DFT results

* amorphous In-Ga-Zn oxide (In:Ga:Zn = 2:1:1), 12 O atoms (those within 4 Å of the defect) at an O vacancy (charge 0; the missing O was bonded to 1 In, 1 Ga and 2 Zn; nearest metals In at 1.5 Å, Ga at 1.8 Å, Zn at 1.8 Å, Zn at 2.8 Å and Ga at 3.7 Å): DFT (r2SCAN) (remark: not checked against measurements; a learned potential made the glass) mean initial-state O 1s binding-energy shift (relative to the same atoms without the defect) 0.05 eV
* dried amorphous SiO2, with strained, exposed Si and 1.4 free OH per nm², reaction Mo(CO)6 → MoC6O6* (in which the surface's Si-O bond parts), 1.45 nm² cell, gas at 10 Pa: transition-state theory on ωB97M-V//r2SCAN+rVV10 (remark: r2SCAN+rVV10 missed its lab check on sticking probabilities; one patch of a glass that a learned potential made; the product can fall back, so it assumes a further step that takes 1 s; the slab has a lower form; with estimated vibrations) log10 of the net rate per site in s⁻¹, ignoring competing reactions (150 °C) -12.1, log10 of the net rate per site in s⁻¹, ignoring competing reactions (250 °C) -12.2, log10 of the net rate per site in s⁻¹, ignoring competing reactions (350 °C) -12.3, log10 of the net rate per site in s⁻¹, ignoring competing reactions (450 °C) -12.4